formula	symmetry	system	functional	remark	result	lab value
wurtzite-stannite Ag2HgSnSe4	-	point defect Bi_Ag, 1 of 8 replaced	HSE	-	theoretical max. energy gap near EF 0.841 eV; theoretical occupied-unoccupied gap 0.841 eV	-
Sr2Ca2SbBiO	I4mm	point defect As_Bi, 1 of 5 replaced	r²SCAN	-	theoretical max. energy gap near EF 1.191 eV; theoretical occupied-unoccupied gap 1.191 eV	-
In3Al3P4As2	P3m1	point defect V_P^× (site 3 of 4), 36 atoms/cell	HSE	-	theoretical occupied-unoccupied gap 0.000 eV; highest spin moment of any atom 0.068 Bohr magnetons	-
Li6CoO4	P42/nmc	Mn substituting for Li (site 2 of 2), 8.33% Mn	HSE	doubtful	highest spin moment of any atom 3.958 Bohr magnetons	-
Ti2Cr2GaS8	Imm2	P substituting for S (next to 2 Cr, 1 Ga and 1 Ti), 1 in 16	GGA-PBEsol	-	substitution energy E_sub 1.28 eV	-
AuCu3	I4/mmm	-	GGA-PBEsol	-	ΔEf -0.04 eV per atom	AuCu3 (phase not stated): formation enthalpy = -27.5 kJ/mol (298 K)
V6Fe7	R-3m	-	GGA-PBEsol	doubtful; without LO-TO splitting	highest Γ-point phonon frequency 394 cm^-1	-
(11-20)-oriented MgZnGa surface	P-6m2	13.0 Å thick	MS-PBEl	doubtful: it includes the strain energy of another functional's geometry	surface energy γ 0.88 J m-2	-